{"compound": "TiOsP", "space_group": "P-62m", "method": "DFT (r2SCAN)", "theoretical density [g/cc]": 10.77, "formation energy ΔEcp relative to the most competing phases [meV atom⁻¹]": 19, "E_coh [eV atom⁻¹]": 6.31, "Fermi-level density of states [per eV per atom]": 0.80}
{"compound": "TaVO4", "space_group": "P2_12_12", "method": "r2SCAN+rVV10", "theoretical density [g/cc]": 7.54, "E_coh [eV atom⁻¹]": 7.07}
{"compound": "Pd2ScO4", "space_group": "I4_1/a", "method": "DFT (r2SCAN)", "theoretical density [g/cc]": 7.03, "formation energy ΔEcp relative to the most competing phases [meV atom⁻¹]": 10, "E_coh [eV atom⁻¹]": 5.08, "Fermi-level density of states [per eV per atom]": 0.15}
{"compound": "BeB2C2", "space_group": "P6_3/mmc", "method": "DFT (r2SCAN)", "theoretical density [g/cc]": 2.33, "formation energy ΔEcp relative to the most competing phases [meV atom⁻¹]": 27, "E_coh [eV atom⁻¹]": 6.41}
{"compound": "Cs2CrO3", "space_group": "C2/m", "method": "r2SCAN+U", "theoretical density [g/cc]": 4.58, "formation energy ΔEcp relative to the most competing phases [meV atom⁻¹]": 13}
{"compound": "Cr2CF2", "space_group": "R3m", "method": "r2SCAN+rVV10", "theoretical density [g/cc]": 4.82, "formation energy ΔEcp relative to the most competing phases [meV atom⁻¹]": 136, "E_coh [eV atom⁻¹]": 4.95}
{"compound": "scandium sesquichloride (Sc2Cl3)", "space_group": "C2/m", "method": "DFT (r2SCAN)", "theoretical density [g/cc]": 2.79, "formation energy ΔEcp relative to the most competing phases [meV atom⁻¹]": 13, "E_coh [eV atom⁻¹]": 4.40}
{"compound": "Ba2ScOsO6", "space_group": "Cmcm", "method": "DFT (r2SCAN)", "theoretical density [g/cc]": 7.40, "formation energy ΔEcp relative to the most competing phases [meV atom⁻¹]": 22, "E_coh [eV atom⁻¹]": 6.10}